First-principles data

Al2S3 (R-3c, no. 167), (01-12)-oriented surface, outermost layer S, subsurface Al, from the bulk band edges
functional: hybrid DFT (HSE06)
E_vac − E_VBM: 6.81 eV